Simulation summary

Eu1 K1 S4 Si1 in P2_1/m | SCAN+rVV10 | average DOS within approximately ±0.4 eV of the Fermi level 0.639 states/eV per atom | spin polarisation near the Fermi level 79.05 % | largest atomic spin magnetic moment 6.331 Bohr magnetons
Cd4 La1 Zn1 in Pmma | r2SCAN | average DOS within approximately ±0.4 eV of the Fermi level 0.372 states/eV per atom
Mg3Zr2 in R-3m | HISS | average DOS within approximately ±0.4 eV of the Fermi level 0.479 states/eV per atom
Rh6 Sb1 Sn1 in Fm-3m | optB88-vdW | average DOS within approximately ±0.4 eV of the Fermi level 0.983 states/eV per atom
Co3 Nb1 Ti2 in Imma | MVS | average DOS within approximately ±0.4 eV of the Fermi level 0.807 states/eV per atom
Al1 N2 Sc3 in P6_3/mmc | LDA | average DOS within approximately ±0.4 eV of the Fermi level 0.386 states/eV per atom
Ca1 Ge1 Zn1 in P6_3/mmc | HSE06 | average DOS within approximately ±0.4 eV of the Fermi level 0.147 states/eV per atom
Nb4W2C5 in C2, Se substituting for C (site 4 of 5), 1 in 15 | r²SCAN+rVV10+SOC | average DOS within approximately ±0.4 eV of the Fermi level 0.407 states/eV per atom